Simulation summary

compound, space group, case, method, remark, result, lab value
Li2TaSbO6, R3, (0001) plane strained biaxially by -0.5%, DFT-r2SCAN, -, computed band gap 3.8 eV, -
ScZn3C2, P6/mmm, constrained to the LaZn3C2 lattice, WC, doubtful, density of states N(E) averaged over approximately EF ± 0.2 eV 0.432 states/eV per atom, -
Li4SrSe2I2, P4/mmm, -, DFT-PBEsol, -, a-axis length 4.683 Å; c lattice constant 11.25 Å; density ρ 3.548 g/cm³; average nearest-neighbour interatomic distance 2.678 Å, -
PtNiSi2, P4mm, +1% uniaxial strain along [100], rev-vdW-DF2, -, density of states N(E) averaged over approximately EF ± 0.2 eV 0.269 states/eV per atom; Fermi velocity averaged over the Fermi surface 5.606 10⁵ m/s; energy relative to the unstrained structure 0.348 meV atom⁻¹; uniaxial stress (tension positive) 0.884 GPa, -
β-Si3N4, P63/m, started as P63, PBE0@PBE, -, computed band gap 6.5 eV, Si3N4 (amorphous): band gap 5.0 eV (stoichiometric)
ZrSi3O8, R3m, at 1.5 GPa, DFT-PBE, -, cell volume per atom 20 Å^3/atom, -
K2PbSnCl6, P4/mmm, -, DFT-HSE06, -, computed band gap 1.9 eV, -
hexagonal trilithium phosphide, P6_3/mmc, -, DFT-PBEsol, -, a-axis length 4.230 Å; c lattice constant 7.557 Å; density ρ 1.469 g/cm³, "a = 4.26, c = 7.58 Å (Na3As type), density 1.43 g/cm³ (Na3As type, 298 K)"
Th2AlH4, I4/mcm, -, DFT-r2SCAN, -, a-axis length 7.644 Å; c lattice constant 6.503 Å; density ρ 8.654 g/cm³; average nearest-neighbour interatomic distance 2.213 Å, "a = 7.632, c = 6.531 Å (AlTh2H4 type)"
CuRh2O4, Fd-3m, -, DFT-PBEsol, -, net spin moment 0.1 Bohr magnetons per atom, -
Ge7C, C2/m, -, GFN1-xTB (tight binding), -, bulk elastic modulus 79 GPa, -
ordered Ge0.5Si0.5O2, Cmmm, -, HSE06@PBE, -, computed lowest direct band-gap energy E_dir 4.900 eV, -
ordered NaTa0.5Nb0.5O3, Pmm2, -, HSE06@PBE, -, computed band gap 3.9 eV, -
WMo3N4, P3m1, P3m1 order with 12% unlike pairs, PET-OMat-S (machine-learned potential), -, cell volume per atom 10 Å^3/atom, -
ordered Si0.5Ge0.5, P3m1, under uniaxial strain of +1.2% in the [11-20] direction, DFT-PBE, -, cell volume per atom 22 Å^3/atom, -
NaLaTi2O6, I-42m, -0.75% uniaxial strain along [001], WC, -, computed lowest direct band-gap energy E_dir 2.104 eV, -
lead zirconium oxide (PbZrO3), Amm2, "+3% biaxial strain parallel to (100), zero out-of-plane strain", PET-MAD-S 1.6 (machine-learned potential), -, energy relative to the unstrained structure 22.02 meV atom⁻¹; mean biaxial stress (tension positive) 7.147 GPa, -
rhombohedral BiFeO3, R3c, -, PBE+U, -, maximum atom-resolved spin moment 4.058 μB, "ordered moment 3.75 μB (R3c, for Fe)"
Zr2Sn3Al3, P-4m2, -, PW91, -, density of states N(E) averaged over approximately EF ± 0.2 eV 0.527 states/eV per atom, -
Cs2SnI6, Fm-3m, +2% uniaxial strain along [001], PET-OMAD-S (machine-learned potential), without LO-TO splitting, highest optical phonon frequency at Γ 160 cm-1, -
SiZrO4, Cmmm, -, DFT (LDA), -, lowest optical-branch frequency at the BZ center (negative for an imaginary mode) 128.5 cm-1, -
ordered Cd0.5Hg0.5S, P-4m2, (001) plane strained biaxially by -1.5%, DFT-PBEsol, -, lowest optical-branch frequency at the BZ center (negative for an imaginary mode) 31.39 cm-1, -
In2Ga2Sb3As, Pmm2, -, DFT (LDA), -, computed band gap 0.0 eV, -
RuSn2, I4/mcm, 10 GPa, DFT-r2SCAN, -, computed band gap 0.0 eV, -
Zr2Ti4NbN7, R-3m, 6 GPa, DFT (LDA), -, density of states N(E) averaged over approximately EF ± 0.4 eV 0.372 states/eV per atom, -
ordered Cd0.5Zn0.5Se0.5Te0.5, Pmm2, (100) plane strained biaxially by -0.8%, SevenNet-l3i5+D3(BJ) (machine-learned potential), -, energy relative to the unstrained structure 0.900 meV atom⁻¹; mean biaxial stress (tension positive) -0.636 GPa, -
Cs2HgPBr6, P4/mmm, -, DFT-r2SCAN, -, density ρ 4.856 g/cm³; average nearest-neighbour interatomic distance 2.901 Å; a-axis length 5.451 Å; c lattice constant 11.24 Å; average distance from the Hg site to its 4 nearest neighbors 2.725 Å, -
Cd2MgSe3, P3m1, -, DFT-r2SCAN, -, directionally averaged hole effective mass (harmonic mean) 0.332 m₀, -
Mg3Zn2O5, R-3m, -1.5% uniaxial strain along [0001], MACE-MPA-0+D3(BJ) (machine-learned potential), -, energy relative to the unstrained structure 1.889 meV atom⁻¹; uniaxial stress (tension positive) -4.145 GPa, -
rock-salt TiN, Fm-3m, -, rSCAN, -, density of states N(E) averaged over approximately EF ± 0.2 eV 0.406 states/eV per atom; Fermi velocity averaged over the Fermi surface 7.341 10⁵ m/s, -
indium trichloride (InCl3), -, "sheet, constrained to the InBr3 lattice", DFT-r2SCAN, doubtful, directionally averaged hole effective mass (harmonic mean) 5.787 m₀, -
tungsten trisulphide (WS3), P4/ncc, -, revTPSS, -, directionally averaged hole effective mass (harmonic mean) 0.954 m₀, -